AlKFr2Cl6 in Fm-3m by HSE06 -> computed lowest direct bandgap 5.990 eV
ScZrS3 in P-6c2 by SevenNet-0 (machine-learned potential) -> volume per atom 22.2 A^3/atom
MoMn2Al in P4/mmm by PBEsol -> cell parameter a 2.945 angstrom, unit-cell parameter c 5.753 angstrom, density ρ 7.749 g cm⁻³, average nearest-neighbor distance 2.522 angstrom, min. internuclear distance 2.513 angstrom
BaMg$_{2}$PtAu in I4mm, no. 107 by PBEsol -> lowest zone-centre optic mode frequency (negative when imaginary) 73.31 1/cm